Computed values

[DD-RSH-CAM] β-Ga2O3 (C2/m, monoclinic), cobalt replacing gallium (Co_Ga), 4i Wyckoff site, 6 O neighbours, mean distance 2.00 Å (remark: this charge state isn't settled): d_min(Co–O), q = +1 = 1.90 Å, Δr(Co) from the lattice site, q = +1 = 0.12 Å, d_min(Co–O), q = 0 = 1.93 Å, Δr(Co) from the lattice site, q = 0 = 0.02 Å, d_min(Co–O), q = -1 = 2.02 Å, Δr(Co) from the lattice site, q = -1 = 0.01 Å
[DD-RSH-CAM] ZrSiO4 (I41/amd, tetragonal), cobalt replacing silicon (Co_Si) (remark: this charge state isn't settled): d_min(Co–O), q = -2 = 1.88 Å, Δr(Co) from the lattice site, q = -2 = 0.00 Å, d_min(Co–O), q = -3 = 1.88 Å, Δr(Co) from the lattice site, q = -3 = 0.01 Å